the study of doping limits (r²SCAN+rVV10, against HSE06's band edges) gives Ag2GeSe2S [Cmc21] an n-type Fermi-level limit below EC of 0.18 eV, a p-type pinning energy relative to the VBM of -0.22 eV and a lower of the n-type and p-type doping limits of -0.22 eV. the study of doping limits (r²SCAN, against HSE06's band edges) predicts that Ga₃Cs₃Te₂S₄ [C2/c, no. 15] has an n-type Fermi-level limit below EC of 0.44 eV. the study of doping limits (r²SCAN, against HSE06's band edges) gives Nb₂Li₆O₇ [P1̄, no. 2] an n-type Fermi-level limit below EC of 0.57 eV and a p-type pinning energy relative to the VBM of 0.73 eV. the study of doping limits (r²SCAN, against HSE06's band edges) gives AlCu₂BSe₄ [I4̄, no. 82] an n-type Fermi-level limit below EC of 1.79 eV and a p-type pinning energy relative to the VBM of -0.42 eV.